NbRh$_{3}$ [#221], Cu-on-Rh substitution, 16.7% Cu / DFT (r2SCAN) / electronic density of states near the Fermi level (within about 0.4 eV): 0.523 states/eV per atom
HfPtNiIn [#216] / DFT (r2SCAN) / mean atomic volume: 16.6 Å³/atom
In4P2AsSb [Amm2] / HISS / calculated widest gap in the density of states around E$_{F}$: 0.826 eV / calculated E$_{LUMO}$ − E$_{HOMO}$: 0.826 eV
La3NbO7 [C2221], Sr substituting for La (6-fold site), 8.33% Sr / DFT (r2SCAN) / cell length a: 7.794 Å / b: 11.04 Å / length of lattice vector c: 7.839 Å / average bond length at the dopant site (6 nearest neighbors): 2.615 Å / change in average atomic volume: 0.294 %
CsCrI$_{3}$ [#60], Te-on-I substitution (site 1 of 2), 1 in 24 / DFT (PBEsol) / energy of substitution: 0.89 eV
ordered GaP$_{0.5}$As$_{0.25}$Sb$_{0.25}$ [#17], Si-on-As substitution, 1 in 4 / hybrid DFT (HSE06) / calculated widest gap in the density of states around E$_{F}$: 1.117 eV / calculated E$_{LUMO}$ − E$_{HOMO}$: 0.000 eV
VRh$_{6}$Al [#123], Ni-on-Rh substitution (site 2 of 2), 1 in 24 / hybrid DFT (HSE06) / electronic density of states near the Fermi level (within about 0.4 eV): 0.486 states/eV per atom
Sc3NiGa3Ge2 [P31m], Pb substituting for Ge, 1 in 6 / hybrid DFT (HSE06) / electronic density of states near the Fermi level (within about 0.4 eV): 0.387 states/eV per atom
Pt$_{2}$Cu, slab model of the (0001) surface, about 13 Å thick, with Pd for the outermost Pt / DFT (r2SCAN) / electronic density of states near the Fermi level (within about 0.2 eV): 0.870 states/eV per atom
Cs$_{2}$Cd$_{2}$SnTe$_{4}$(010) [#12], 9.3 Å film / MS-PBEl / calculated E$_{g}$: 1.29 eV
ordered Cd$_{0.25}$Hg$_{0.5}$Zn$_{0.25}$S [#121] / DFT (PBEsol) / elastic Debye temperature θ$_{D}$: 208.2 K
Ni$_{5}$Ge, slab model of the (100) surface, about 11 Å thick, with Pt for the outermost Ni / HISS / electronic density of states near the Fermi level (within about 0.2 eV): 0.224 states/eV per atom / degree of spin polarisation around E$_{F}$: -0.52 % / maximum site-projected spin moment: 0.980 μ_B
ilmenite-type MgGeO3 [R-3], Si substituting for Mg, 1 in 8 / hybrid DFT (HSE06) / cell length a: 4.931 Å / length of lattice vector c: 14.16 Å / average bond length at the dopant site (6 nearest neighbors): 2.261 Å / change in average atomic volume: 2.728 %
MnSe(11-20) [#194], 7.5 Å film / DFT (PBEsol) (remark: not the ground state) / surface energy γ: 0.69 J/m2
WRhPtNi [#119] / AM05 / electronic density of states near the Fermi level (within about 0.4 eV): 0.755 states/eV per atom
In4AlP2As3 [P1], neutral In vacancy (site 2 of 4), 30-atom cell / hybrid DFT (HSE06) / calculated E$_{LUMO}$ − E$_{HOMO}$: 0.000 eV / maximum site-projected spin moment: 0.343 μ_B